formula; symmetry; case; functional; result
Ca2Ge4AsP3; Pm; -; r²SCAN+rVV10; mean density of states in a window of roughly ±0.2 eV centred on EF 0.060 states/eV per atom
Hg2PdCu3; P-3m1; -; r²SCAN; mean density of states in a window of roughly ±0.2 eV centred on EF 0.312 states/eV per atom
CaAg5; P6/mmm; -; PBEsol+SOC; mean density of states in a window of roughly ±0.2 eV centred on EF 0.392 states/eV per atom
Pt2CuGa2; P-3m1; -; GGA-PBEsol; "mean density of states in a window of roughly ±0.2 eV centred on EF 0.379 states/eV per atom; Voigt–Reuss–Hill shear modulus 31.81 GPa; Young's modulus E in the Hill approximation 89.64 GPa; elastic constant C11 205.8 GPa; elastic constant C12 141.7 GPa; elastic constant C13 130.4 GPa"
V2AlC MAX phase; P63/mmc; -; GGA-PBEsol; mean density of states in a window of roughly ±0.2 eV centred on EF 0.548 states/eV per atom
Y3PTe2; P-3m1; -; vdW-DF3-opt2; mean density of states in a window of roughly ±0.2 eV centred on EF 0.458 states/eV per atom
ScGe; Cmcm; (001) in-plane biaxial strain of +0.8%; HSE; "mean density of states in a window of roughly ±0.2 eV centred on EF 0.383 states/eV per atom; mean Fermi speed 5.921 10⁵ m/s; E_strained − E_unstrained 1.593 meV atom⁻¹; average in-plane stress (σxx + σyy)/2 (tensile > 0) 1.602 GPa"
TaRhNi2; P4/mmm; -; r²SCAN+rVV10+SOC; "mean density of states in a window of roughly ±0.2 eV centred on EF 0.268 states/eV per atom; mean Fermi speed 2.726 10⁵ m/s"
Sc2NbGaC; P4/mmm; -; WC; mean density of states in a window of roughly ±0.2 eV centred on EF 0.613 states/eV per atom
Hg2Pb2AsP2Sb; C2; same cell size and shape as Cd2Pb2AsP2Sb; GGA-PBEsol; mean density of states in a window of roughly ±0.2 eV centred on EF 0.137 states/eV per atom
Sc2AlHg; Fm-3m; -; MS0; "mean density of states in a window of roughly ±0.2 eV centred on EF 0.693 states/eV per atom; mean Fermi speed 3.530 10⁵ m/s"
shandite-type Ni3In2Se2; -; (11-20) in-plane biaxial strain of -0.75%; HSE; "mean density of states in a window of roughly ±0.2 eV centred on EF 0.247 states/eV per atom; E_strained − E_unstrained 0.861 meV atom⁻¹; average in-plane stress (σxx + σyy)/2 (tensile > 0) -1.057 GPa"
Zr2Cd3; P4/nmm; on the lattice of Zr2Au3; r²SCAN; mean density of states in a window of roughly ±0.2 eV centred on EF 0.992 states/eV per atom
Fe2CuAl3; P4/mmm; +1.5% [110] uniaxial strain, lateral dimensions fixed; GGA-PBEsol; "mean density of states in a window of roughly ±0.2 eV centred on EF 0.790 states/eV per atom; spin polarisation near the Fermi level -28.23 %; maximum local spin moment 0.187 μB; E_strained − E_unstrained 2.700 meV atom⁻¹; uniaxial stress (+ tensile, − compressive) 4.785 GPa"
CaMgAu2In2; P-3m1; -; HSE; mean density of states in a window of roughly ±0.2 eV centred on EF 0.323 states/eV per atom
cubic BaMoO3; -; -3% uniaxial strain parallel to [111]; SG4; "mean density of states in a window of roughly ±0.2 eV centred on EF 0.360 states/eV per atom; E_strained − E_unstrained 8.746 meV atom⁻¹; uniaxial stress (+ tensile, − compressive) -7.157 GPa"
Sc4PdNi2Cu; R-3m; shear strain of +1.5% between the [0001] and [1-100] directions; rev-vdW-DF2; mean density of states in a window of roughly ±0.2 eV centred on EF 0.683 states/eV per atom
V6N; P-31m; same cell size and shape as Ti6N; r²SCAN-L; mean density of states in a window of roughly ±0.2 eV centred on EF 1.722 states/eV per atom
CoB; Pnma; shear strain of +1.5% between the [001] and [010] directions; rVV10; "mean density of states in a window of roughly ±0.2 eV centred on EF 0.262 states/eV per atom; E_strained − E_unstrained 1.119 meV atom⁻¹; τ_shear 3.047 GPa"
MoPt2Se4Te2; P-3m1; -; rVV10; "mean density of states in a window of roughly ±0.2 eV centred on EF 0.368 states/eV per atom; spin polarisation near the Fermi level 63.30 %; Voigt–Reuss–Hill shear modulus 26.56 GPa; Young's modulus E in the Hill approximation 68.58 GPa; elastic constant C11 125.3 GPa; elastic constant C12 46.99 GPa"
Nb3Ga; Pmmn; -; GGA-PBEsol; mean density of states in a window of roughly ±0.2 eV centred on EF 0.820 states/eV per atom
TiTaNbRh; F-43m; -; HSE; mean density of states in a window of roughly ±0.2 eV centred on EF 0.849 states/eV per atom
Nb; Fddd; (010) in-plane biaxial strain of +0.75%; DFT-LDA; "mean density of states in a window of roughly ±0.2 eV centred on EF 1.076 states/eV per atom; mean Fermi speed 5.762 10⁵ m/s; E_strained − E_unstrained 0.892 meV atom⁻¹; average in-plane stress (σxx + σyy)/2 (tensile > 0) 1.398 GPa"
InAl3P3Bi; P3m1; P = 4.5 GPa; GGA-PBEsol; mean density of states in a window of roughly ±0.2 eV centred on EF 0.123 states/eV per atom